Calculated properties

With r2SCAN, we obtain for Cl substituting for O (site 6 of 6) in Pb3Ti2SnO9 (Pmm2) (1 in 18) a lattice constant a of 3.921 Å, a lattice constant b of 11.75 Å, a lattice constant c of 4.806 Å, a mean distance from the doped site to its 2 nearest neighbours of 2.720 Å and a change in volume per atom of 12.63 %.
Calculations on Cd at the Zn position (site 1 of 2) in Zn2MgTe3 (P21) (1 of 8 replaced) with r2SCAN yield a lattice constant a of 6.272 Å, a lattice constant b of 6.264 Å, a lattice constant c of 9.917 Å, a mean distance from the doped site to its 4 nearest neighbours of 2.810 Å and a change in volume per atom of 1.776 %.
With r2SCAN, we obtain for P at the Se position (site 4 of 4) in YSeF (P21/m) (1 of 16 replaced) a lattice constant a of 9.990 Å, a lattice constant b of 4.090 Å, a lattice constant c of 12.98 Å, a mean distance from the doped site to its 5 nearest neighbours of 2.906 Å and a change in volume per atom of -0.116 %.
Calculations on IrTiSi (P31m) with r2SCAN yield a lattice constant a of 6.274 Å and a lattice constant c of 3.809 Å.
Calculations on YSc4Pd5 (P4/mmm) with r2SCAN yield a lattice constant a of 3.350 Å, a lattice constant c of 16.53 Å, a density of 7.165 g/cm³, a mean distance to the nearest neighbour of 2.849 Å and a shortest distance between two atoms of 2.804 Å.
Calculations on BiPd3Mg2 (C2/m) with r2SCAN yield a lattice constant a of 7.944 Å, a lattice constant b of 4.609 Å, a lattice constant c of 5.721 Å, a density of 9.145 g/cm³, a mean distance to the nearest neighbour of 2.731 Å and a mean distance from Bi to its 8 nearest neighbours of 2.868 Å.
Calculations on Ti at the Nb position (site 1 of 2) in VNb2ZrN4 (Pmm2) (1 of 8 replaced) with r2SCAN yield a lattice constant a of 2.975 Å, a lattice constant b of 5.449 Å, a lattice constant c of 5.155 Å, a mean distance from the doped site to its 6 nearest neighbours of 2.215 Å and a change in volume per atom of -0.625 %.
With HSE06, we obtain for NiSiO3 (C2/c) a lattice constant a of 10.01 Å, a lattice constant b of 8.814 Å and a lattice constant c of 5.307 Å.